Calculated properties

An arsenic-vacancy complex in diamond-cubic germanium (Fd-3m, No. 227) (at the measured lattice, charge 0, spin 1/2, about Cs symmetry, nucleus: Ge with 4 Ge at 2.45 to 2.46 Å, 4.18 Å from the atom with the most spin) was studied in r²SCAN on HSE06 geometries (remark: probably depends on the cell's size; sensitive to the k-mesh; rough, as it's sensitive to the k-mesh; the isotropic part lacks core polarization), where its a<sub>iso</sub>(⁷³Ge) equals -6.80 MHz and its anisotropic ⁷³Ge hyperfine coupling constant b (A∥ = a + 2b) equals -2.04 MHz.